Calculated properties

| Compound | Space group | Case | Functional | Remark | Result |
|---|---|---|---|---|---|
| C | Fd-3m | Sb on C's site, neutral, 1 unpaired electron | HSE06 (partly with r2SCAN force constants) + T-matrix and Boltzmann transport | the same calculation in r2SCAN missed its lab check; leaves out scattering by the defect's spin or reorientation; rough, as its electronic state depends on the k-points; the force constants are rough | phononic thermal conductivity at 300 K with 1 × 10¹⁷ defects per cubic centimeter 2560 W/m·K; 300 K lattice thermal conductivity at a defect density of 1E18 cm-3 2320 W/m·K; κ$_{lat}$(300 K) at a defect concentration of 1×10¹⁹ cm⁻³ 1440 W/m·K; lattice thermal conductivity κ$_L$ (300 K, 1e20 defects/cm³) 429 W/m·K |
| non-crystalline In–Ga–Zn oxide with [In]:[Ga]:[Zn] = 1:3:2 | - | Ga atom (bonded to 5 O; to 4 O without the defect; 3.24 Å from the defect) at an O vacancy holding one H (charge +1; as H on metal; the missing O was bonded to 1 In and 2 Ga; nearest metals Ga at 1.8 Å, In at 2.1 Å, Ga at 2.8 Å, Ga at 3.2 Å and Ga at 3.2 Å) | HSE06 on r2SCAN geometries | such values missed their lab check; a learned potential made the glass | ⁷¹Ga quadrupolar coupling constant C_Q -11.4 MHz |
| Au$_3$Cd | Pm-3m, No. 221 | r2SCAN structure | HSE06 + Boltzmann transport with a constant mean free path | the same calculation in r2SCAN missed its lab check | ordinary Hall effect (OHE) coefficient at 295 K (weak field, negative for electrons) -0.586 ×10⁻¹⁰ m³/C |
| an adlayer of NH2 on Mo/Si-terminated tetragonal MoSi2(110) | - | 1.25 nm² cell | rev-vdW-DF2 | not checked against measurements; the surface itself rearranges; at best metastable in rev-vdW-DF2; lies above a mixture of thinner and denser layers in rev-vdW-DF2 | average formation energy per adsorbate at a coverage of 13.6 nm⁻², relative to gas-phase NH$_3$ and H$_2$ -0.13 eV |
| amorphous In-Ga-Zn oxide (In:Ga:Zn = 1:2:1) | - | In atom (bonded to 5 O; 3.77 Å from the defect) at interstitial H (charge +1; as a hydroxyl; nearest metals Ga at 2.4 Å, Zn at 2.7 Å, In at 2.7 Å, Ga at 2.8 Å and In at 3.0 Å) | r2SCAN | not checked against measurements; a learned potential made the glass; without the cell's charged background, about 0.2 eV higher per unit of positive charge; with the core hole its sign may differ | initial-state contribution to the In 1s binding energy shift from the average over In atoms in the defect-free film 0.00 eV; initial-state ΔBE(In 1s) vs. the same atom without the defect 0.07 eV |
| SiH$_3$SiHSiH$_3$ adsorbed on C54-TiSi$_2$(111) with Si termination | - | - | optB88-vdW//rev-vdW-DF2 | the same calculation in rev-vdW-DF2 missed its lab check | reaction energy of formation from gaseous SiH$_4$ and gaseous H$_2$ -0.70 eV |
| clean TiN(100) | - | reaction TiCl4 → TiCl3* + Cl* at a full inhibitor layer of acetylacetone (enol) (bound by Hacac → C5H7O2* + ½ H2; 3.4 per nm²), less one molecule per cell,, 1.78 nm² cell | r2SCAN+rVV10 | not checked against measurements; from a constrained structure, not a true saddle; the top may be a constrained point on the way into the layer | transition-state level, with the zero of energy at the separated reactants -1.14 eV; shift of the transition-state energy by the inhibitor, inhibited less uninhibited surface, each at its best site 1.99 eV |
| amorphous InGaZnO$_4$ quenched at 270 K/ps | - | O atom (bonded to 1 In and 2 Ga; 3.33 Å from the defect) at an O vacancy holding one H (charge +1; as H on metal; the missing O was bonded to 1 In and 3 Zn; nearest metals Zn at 1.9 Å, Zn at 2.3 Å, In at 2.6 Å, Zn at 2.9 Å and Ga at 3.2 Å) | r2SCAN | not checked against measurements; a learned potential made the glass; includes a lasting rearrangement of the glass; without the cell's charged background, about 0.2 eV higher per unit of positive charge; with the core hole its sign may differ | initial-state contribution to the O 1s binding energy shift from the average over O atoms in the defect-free film -0.55 eV; initial-state ΔBE(O 1s) vs. the same atom without the defect -0.34 eV |
| Al | Fm-3m, No. 225 | (111) cleavage with Ag replacing Al atoms at the fracture plane, 3.63 Ag per nm² or 1 per 4 primitive cells of the plane, neutral cell, cut between atomic planes 2.30 Å apart | RPBE on rescaled r2SCAN geometries | the same calculation in r2SCAN missed its lab check | change in relaxed cleavage energy per silver atom (energy of segregation from the crystal to the cleaved surface, negative means embrittlement) -0.32 eV; relative change in relaxed cleavage energy compared with the pristine crystal -12.0 % |
| low-cristobalite SiO$_2$ (101) facet terminated by single silanols at 4.9/nm² | - | C atom (in C6H18HfN3; bonded to 3 H and C; one of 2 alike) of the adsorbed product of the step O-Hf(NEtMe)3* + NH3 → O-Hf(NH2)(NEtMe)2* + HNEtMe (earlier: Hf(NEtMe)4 binds at O-H and loses NEtMe as HNEtMe), coverage 0.61 per nm² | HSE06 ΔSCF on r2SCAN+rVV10 geometries | its lab check passed, but had no case like this; the product may have lower forms | C 1s BE (vs. E$_{vac}$ of the adsorbate-free surface, one-point calibration to experiment) 289.78 eV |
| AlN | P6$_3$mc, No. 186 | In_Al at the (11-20) prismatic stacking fault, with a shift of 1/2[1-101], charge 0 | PBEsol on r2SCAN geometries | not checked against measurements | segregation energy at the site closest to the fault plane (negative = bound) -0.231 eV |
| gas-phase reaction InCl2(NEtMe) → InHCl2 + MeN=CHMe | - | - | ωB97M-V//PBE0-D3(BJ) | not checked against measurements | enthalpy of activation at 298 K (one step) 146.2 kJ/mol; one-step free-energy barrier, ΔG‡, at T = 298 K and p = 1 bar 149 kJ/mol; one-step free-energy barrier, ΔG‡, at T = 500 K and p = 1 bar 149 kJ/mol; one-step free-energy barrier, ΔG‡, at T = 700 K and p = 1 bar 149 kJ/mol |
| 4-layer MoSe$_2$ with AbA BcB CbC BaB stacking | - | sites lettered from the bottom, anions in capitals | HSE06 on r2SCAN+rVV10 geometries | not checked against measurements | theoretical band gap 1.54 eV |
| reaction of adsorbed NH$_3$ with adsorbed O to form adsorbed NH$_2$ and OH on silicon-terminated RhSi(011) (MnP-type structure with b < a < c) | - | - | RPBE//rev-vdW-DF2 | not checked against measurements | reaction energy with each species adsorbed separately -1.22 eV |
| CH$_3$CHC(ads) → CH$_2$CHC(ads) + H(ads) on Al-terminated γ-TiAl(110) | - | - | harmonic transition-state theory on RPBE//rev-vdW-DF2 | - | base-10 logarithm of the forward reaction rate constant in s⁻¹ at 200 °C 1.1; base-10 logarithm of the forward reaction rate constant in s⁻¹ at 300 °C 3.2; base-10 logarithm of the forward reaction rate constant in s⁻¹ at 400 °C 4.6; log10 of the backward rate constant in site⁻¹ s⁻¹ at 300 °C and unit coverages 3.4 |
| β-Si$_3$N$_4$ | P6$_3$/m, No. 176 | point defect S$_{\mathrm{N}}$, 2c (on the threefold axis) N site, charge +1, no free-carrier scattering, 1e20 defects/cm³ | PBEsol (partly with r2SCAN force constants) + T-matrix and Boltzmann transport | the same calculation in r2SCAN missed its lab check on dopants that give free carriers; the defect's scattering is probably a little low; this method makes the pure crystal's conductivity far too high | ⟨τ$_{ph}$-def⁻¹⟩ at 2 THz 0.31 ns⁻¹; ⟨τ$_{ph}$-def⁻¹⟩ at 3 THz 3.7 ns⁻¹; ⟨τ$_{ph}$-def⁻¹⟩ at 4 THz 11 ns⁻¹; ⟨τ$_{ph}$-def⁻¹⟩ at 6 THz 150 ns⁻¹; ⟨τ$_{ph}$-def⁻¹⟩ at 8 THz 88 ns⁻¹; ⟨τ$_{ph}$-def⁻¹⟩ at 12 THz 86 ns⁻¹ |
| a-Al$_2$O$_3$ (7.2 OH/nm²) | - | F atom (bonded to Hf; one of 3 alike) of intact adsorbed HfF4, coverage 0.90 per nm² | PBEsol ΔSCF on r2SCAN+rVV10 geometries | its lab check passed, but had no case like this; one small patch, and a learned potential made the glass; the surface is metastable, as it has a lower form; a bond of the surface opens | F 1s BE (vs. E$_{vac}$ of the adsorbate-free surface, one-point calibration to experiment) 689.17 eV |
| gaseous C2H3Cl | - | name: chloroethylene | binary-encounter-Bethe (BEB) theory on Hartree-Fock orbitals with an ωB97M-V threshold | not checked against measurements | peak position of the electron-impact ionization cross section 73 eV |
| diamond cubic Si | - | point defect Mg$_{\mathrm{Si}}$, in its lowest form at each charge | r2SCAN | - | principal value of the isotropic elastic dipole tensor, P, for q = -2 and E$_F$ = E$_{VBM}$ (positive = expansive) 6.4 eV |
| β-ZrF$_4$(100) with one added ZrF$_4$ unit | - | reaction Zr* + 4 F* + H(Me2amd)(g) → ZrF3(Me2amd)(g) + HF(g) (Me2amd = N,N'-dimethylacetamidinate) at the added Zr atom (originally bonded to 6 F), 1.54 nm² cell | HSE06-D3(BJ)//r2SCAN+rVV10 | r2SCAN+rVV10 missed its lab check on which materials etch | ΔE$_{overall}$ per atom removed 1.87 eV |
| interstitial C at the asymmetric 31° grain boundary (-5 -3 4)/(-3 2 1) in θ-CuAl2 | - | site ranked 1 of 95 from the most stable by a learned potential, 0.91 solute atoms per nm² | PBEsol | not checked against measurements | solute segregation energy with respect to its preferred site in bulk CuAl$_2$ (negative = favourable) -0.75 eV |
| wurtzite BeO | P63mc | interstitial Ru, in the growth that favours it most, with chemical potentials relative to the elements of 0 eV for Ru | r2SCAN with HSE06 band edges | a lower state may be missing; an unsure finite-size correction; not checked against measurements | defect formation energy ΔH$_D$,q (q = +5, E$_F$ = E$_V$) 0.01 eV; defect formation energy ΔH$_D$,q (q = +4, E$_F$ = E$_V$) 0.10 eV; defect formation energy ΔH$_D$,q (q = +3, E$_F$ = E$_V$) 0.67 eV; defect formation energy ΔH$_D$,q (q = +2, E$_F$ = E$_V$) 2.51 eV; defect formation energy ΔH$_D$,q (q = -3, E$_F$ = E$_V$) 36.65 eV; defect formation energy ΔH$_D$,q (q = -4, E$_F$ = E$_V$) 44.56 eV |
| gaseous NO2 | - | name: nitrogen dioxide | ωB97X-D3(BJ) | - | Hirshfeld charge q(N) 0.20 e; Hirshfeld charge per O atom -0.10 e; net Hirshfeld spin population at the N site 0.43; Hirshfeld atomic spin population of each O 0.28 |
| F-43m GaAs containing 8.1×10²⁰ cm⁻³ of Cd_Ga defects (3.7% of Ga sites) | - | periodic array of neutral dopants, at the undoped r2SCAN lattice, no spin-orbit coupling | HSE06 on r2SCAN geometries | not checked against measurements | energy of the L valley above the CBM (undoped) 0.405 eV; change in L-valley energy upon doping, measured from the conduction band edge 0.017 eV |
| wurtzite GaN with Mg on 16.7% of the cation sites and Si on 16.7% of the cation sites | - | (0001) film at 0% biaxial strain, one quasi-random Ga32Mg8Si8N48 cell | r2SCAN+rVV10 | not checked against measurements | a 3.165 Å; c-axis lattice parameter 5.125 Å |
| self-trapped holes (a peroxide at charge +2) in amorphous In-Ga-Zn oxide (In:Ga:Zn = 10:1:1) | - | on atoms within a few Å of an O site at the top of the valence band, originally bonded to Zn at 1.91 Å, In at 2.09 Å, In at 2.11 Å, Fermi level at the conduction band minimum, against the perfect film | HISS | a learned potential made the glass; not checked against measurements, and a related check on crystals missed; one site in one model | defect formation energy, q = +2 3.09 eV |
| CuAu-I ordered InGaAs2 | P-4m2 | Si on In's site next to a vacancy of Ga, an ordered alloy, in its lowest form at each charge | HSEsol | not checked against measurements | algebraically smallest eigenvalue of P$_{ij}$, the elastic dipole tensor, in the -1 charge state with E$_F$ at the valence-band edge (positive if the crystal expands) -17.9 eV; P$_2$ (principal elastic dipole components ordered P$_1$ ≤ P$_2$ ≤ P$_3$, positive = expansive), q = -1, E$_F$ = E$_{VBM}$ -12.4 eV; P$_{max}$(q = -1, E$_F$ = E$_{VBM}$), largest eigenvalue of the elastic dipole tensor (positive = expansion) -9.4 eV |
| tetragonal P42/nmc HfO$_2$ with Gd and Ta substituting 6.25% and 6.25% of the cations, respectively | - | stress-free, one quasi-random Hf28Gd2Ta2O64 cell | r2SCAN+rVV10 | the tetragonal cell is distorted, and is tetragonal only on average | effective coordination number around Gd 7.7; average length of bonds to Gd 2.337 Å; effective coordination number around Hf 6.6; average length of bonds to Hf 2.134 Å; effective coordination number around Ta 5.4; average length of bonds to Ta 1.975 Å |
| bare ruthenium(0001) | - | reaction MoO2Cl2 → MoOCl2* + O* at a full inhibitor layer of acetic acid (bound by AcOH → C2H3O2* + ½ H2; 7.6 per nm²), less one molecule per cell,, 1.57 nm² cell, gas at 10 Pa | transition-state theory on r2SCAN+rVV10 | not checked against measurements; an unconfirmed saddle; the adsorbed precursor is ionized, so this holds only at about one per cell; the product can fall back, so it assumes a further step that takes 1 s; with estimated vibrations | log10 of the site-normalized net reaction rate in s⁻¹ at 250 °C, with competing channels neglected -9.4; log10 of the site-normalized net reaction rate in s⁻¹ at 400 °C, with competing channels neglected -10.3; log10 of the site-normalized net reaction rate in s⁻¹ at 550 °C, with competing channels neglected -10.9 |
| gaseous ScCl3(AsH3) | - | name: (arsine)trichloroscandium | ωB97X-D3(BJ) | - | zero-point energy 0.784 eV; ω$_{min}$ (harmonic) 32 1/cm; highest harmonic vibrational frequency 2363 1/cm |
| wurtzite-structure GaN with 20.8% of its cation sites occupied by B | - | stress-free, one quasi-random Ga38B10N48 cell, lowest unconstrained path found for polarization reversal in 48 formula units | PBEsol | not checked against measurements | switching barrier E$_b$ 111.6 meV per formula unit |
| gaseous Rh(PF3)2 | - | name: bis(trifluorophosphine)rhodium | r2SCAN-D4//ωB97X-D3(BJ) | not checked against measurements | IE_v 8.13 eV; IE_ad 7.49 eV; electron affinity (vertical) 1.63 eV; adiabatic electron affinity 2.53 eV; vertical detachment energy of the anion 3.19 eV |